First-principles data

compound	symmetry	case	theory	remark	result
K4SnO	F-43m	(311) surface	PET-MAD, on structures that it relaxed and DFT didn't	on the second side of (311), with the saddle 0.63 eV below the gas	activation energy for dissociative chemisorption of NH$_3$(g) (ML potential energies and geometries) 0.00 eV
Sr$_4$ON	P2/m, no. 10	(111) facet	PET-MAD, on structures that it relaxed and DFT didn't	on (111), with the saddle 0.31 eV below the gas	activation energy for dissociative chemisorption of NH$_3$(g) (ML potential energies and geometries) 0.00 eV
LaCo$_2$AsN	Cmcm, no. 63	(112) facet	PET-MAD, on structures that it relaxed and DFT didn't	on (112), nearest to Co and La	activation energy for dissociative chemisorption of NH$_3$(g) (ML potential energies and geometries) 0.18 eV; dissociation barrier of adsorbed NH$_3$ (MLIP, on MLIP-relaxed structures) 1.13 eV; transition-state energy E$_{TS}$ for dissociative adsorption of NH$_3$ (ML force field for both relaxation and energies) 0.18 eV
Zr4N5H	I4	(130) surface	PET-MAD, on structures that it relaxed and DFT didn't	on (130), with the saddle 0.66 eV below the gas	activation energy for dissociative chemisorption of NH$_3$(g) (ML potential energies and geometries) 0.00 eV
TbZr$_2$Te$_4$	C2/m, no. 12	(001) facet	PET-MAD, on structures that it relaxed and DFT didn't	on (001), N next to Tb, H to Tb and Te	activation energy for dissociative chemisorption of NH$_3$(g) (ML potential energies and geometries) 0.01 eV; dissociation barrier of adsorbed NH$_3$ (MLIP, on MLIP-relaxed structures) 1.32 eV; transition-state energy E$_{TS}$ for dissociative adsorption of NH$_3$ (ML force field for both relaxation and energies) 0.01 eV